At the DFT-HSE06 level, Ba$_{2}$GeRh$_{2}$Si in P4mm shows a computed bandgap energy of 0.00 eV.
According to GW (G0W0 from r2SCAN), calcium metagermanate perovskite in Pnma has a computed bandgap energy of 4.53 eV.
At the DFT-HSE06 level, HfPd$_{5}$Si in P4/mmm shows a computed bandgap energy of 0.00 eV.
At the r2SCAN+U level, MnO$_{7}$P$_{2}$V in C2 shows a computed bandgap energy of 2.55 eV.
At the DFT-HSE06 level, Ni$_{2}$Pd in I4/mmm shows a computed bandgap energy of 0.00 eV.
At the DFT-r2SCAN level, AlHNaSb in R-3m shows a computed bandgap energy of 1.93 eV.
At the DFT-HSE06 level, GaTe$_{2}$Y in R-3m shows a computed bandgap energy of 0.19 eV.
At the DFT-r2SCAN level, Al$_{2}$GaLa$_{2}$ in C2/m shows a computed bandgap energy of 0.00 eV.
According to DFT-HSE06, Ba2CaCu4O8 in Cmmm has a computed bandgap energy of 0.00 eV.
According to DFT-HSE06, As$_{2}$O$_{8}$RbSb in R-3 has a computed bandgap energy of 4.42 eV.
At the DFT-HSE06 level, Br$_{4}$CsRbTl$_{2}$ in P2/m shows a computed bandgap energy of 3.90 eV.
At the DFT-r2SCAN level, CCr$_{3}$GaN in P-3m1 shows a computed bandgap energy of 0.00 eV.
According to DFT-HSE06, CoO$_{8}$S$_{2}$Tl in C2/m has a computed bandgap energy of 2.31 eV.
According to DFT-HSE06, BaGe$_{2}$O$_{7}$Ti in C2 has a computed bandgap energy of 4.55 eV.
According to DFT-HSE06, Pb2CdUS6 in R3 has a computed bandgap energy of 1.89 eV.
According to DFT-HSE06, CsF$_{5}$SbTl in Cmcm has a computed bandgap energy of 5.36 eV.